We ran r²SCAN on RuMgO4 (I4_1md) and found that its formation energy is -1.6 eV/atom.

When LiSc2Cr3O12C2 (P-1) is calculated with HSE06, the calculated band gap is 4.5 eV.

We ran r²SCAN on IrZrSb (F-43m) and found that its density is 10.61 g/cm³, its energy above competing phases is -350 meV/atom and its cohesive energy is 6.23 eV/atom.

We ran r²SCAN on CaBi2ZrS6 (P21/m) and found that its volume is 23 Å³/atom.